Computed values

PET-MAD-S 1.6 (machine-learned potential) gives a 2D sheet of TaW2SnS8 in Cm (layer number N = 1) (remark: doubtful: it includes the strain energy of another functional's geometry) a formation energy of -0.8 eV atom⁻¹.
WC gives Ni5Cu4 in I4/mmm (remark: doubtful: it includes the strain energy of another functional's geometry) a formation energy of 0.0 eV atom⁻¹.
r²SCAN gives CuNi3Al6 in Amm2 a formation energy of -0.4 eV atom⁻¹.
PBEsol gives Cu3NiAl4 in P4/mmm a formation energy of -0.3 eV atom⁻¹.
PBEsol gives Zr3CrO in Cmcm a formation energy of -1.1 eV atom⁻¹.
PBEsol gives Pd4Si in Fdd2 a formation energy of -0.4 eV atom⁻¹.
r²SCAN+rVV10 predicts that NiV2Se6 in C2/m (remark: doubtful: it includes the strain energy of another functional's geometry) has a formation energy of -0.6 eV atom⁻¹.
mBEEF predicts that BaAuO2 in P63/mmc (remark: doubtful: it includes the strain energy of another functional's geometry) has a formation energy of -1.6 eV atom⁻¹.